Simulation summary

Compound, Case, Method, Effective coordination number of Sr, Mean bond length of Sr [Å], Effective coordination number of Hf, Mean bond length of Hf [Å], Effective coordination number of Zr, Mean bond length of Zr [Å]
polar o-Hf0.5Zr0.5O2 with 3.12% of the cations replaced by Sr and 1.56% of the O sites left vacant as compensation, "-3% biaxial strain relative to the polar phase's (111) plane, lowest-energy orientation for this phase, one Zr16Hf15SrO63 SQS cell", r2SCAN+rVV10, 6.3, 2.417, 6.6, 2.106, 6.7, 2.122